When ZrAu₂ in I4/mmm is calculated with r2SCAN (remark: without LO-TO splitting), the highest Γ-point phonon frequency is 185 1/cm.
When GeSiO₄ in C2 (+1.5% biaxial strain in the (001) plane) is calculated with PBE+D3(BJ), the theoretical band gap is 4.11 eV.